Within r2SCAN+rVV10, the (100) surface of WFe2Ni in I-4m2 (7.2 Å film) is found to have a total magnetic moment per atom of 1.09 μ_B/atom.
The (100) surface of Fe8Pt in I4/mmm (4.3 Å film) was studied in PBEsol, where its total magnetic moment per atom equals 2.56 μ_B/atom.
Ba2SrFeO6 (100) in No. 87 (11.8 Å film) was studied in r²SCAN, where its total magnetic moment per atom equals 0.40 μ_B/atom.
The (101) surface of Zr3Fe2Au in P4/mmm (5.9 Å film) was studied in PBEsol (remark: doubtful), where its total magnetic moment per atom equals 0.16 μ_B/atom.
Within r²SCAN, HfTaMnAu9 in I4/mmm (remark: doubtful) is found to have a total magnetic moment per atom of 0.54 μ_B/atom.
A (0001) film of VSn2 (about 7 Å thick) was studied in PBEsol, where its total magnetic moment per atom equals 0.67 μ_B/atom.
Within PBEsol, V2S3 (11-20) in No. 167 (8.4 Å film) is found to have a total magnetic moment per atom of 0.29 μ_B/atom.
Within r²SCAN, YbMn2Ge2 (100) in No. 139 (5.8 Å film) (remark: 4f moments left out) is found to have a total magnetic moment per atom of 1.27 μ_B/atom.
Within r²SCAN, Sc2MnRh3 (010) in No. 65 (6.6 Å film) is found to have a total magnetic moment per atom of 0.75 μ_B/atom.
LaMoO4 (010) in No. 15 (17.2 Å film) was studied in PBEsol, where its total magnetic moment per atom equals 0.17 μ_B/atom.
The (110) surface of Mn2Fe3Pt2Ni3 in P4mm (5.5 Å film) was studied in r²SCAN (remark: not the ground state), where its total magnetic moment per atom equals 2.09 μ_B/atom.
Within r²SCAN, VAu2 in No. 63 is found to have a total magnetic moment per atom of 0.70 μ_B/atom.
Within BEEF-vdW, Rh6CoCuGa8 in I4/mmm is found to have a total magnetic moment per atom of 0.05 μ_B/atom.
Within LDA, MnFe3Co2 (010) in No. 65 (6.0 Å film) is found to have a total magnetic moment per atom of 1.95 μ_B/atom.
The (001) surface of Mn2Pt6Ni in Fmmm (5.8 Å film) was studied in r²SCAN (remark: not the ground state), where its total magnetic moment per atom equals 1.14 μ_B/atom.
Within PBEsol, CoPd3 in P63/mmc is found to have a total magnetic moment per atom of 0.78 μ_B/atom. In experiments on CoPd3 (phase not stated), the saturation moment per atom is 0.84 μB.